Computed values

With r2SCAN molecular dynamics, we obtain for a struck As lattice atom in cubic gallium arsenide (GaAs) [F-43m] (E_recoil = 14.3 eV, single run, T = 0 K, N = 144 atoms, CN = 4 (Ga), PKA direction [0.75 0.4 1], 54° off the PKA→Ga bond vector, impact parameter b = 1.3 Å to As 3.8 Å ahead) a number of As lattice sites left unoccupied of 0.00, a number of Ga lattice sites left unoccupied of 0.00, a number of surviving interstitials, off-site atoms and antisites of 2, a number of same-species replacements of 1 and a final displacement of the primary knock-on atom of 4.0 Å.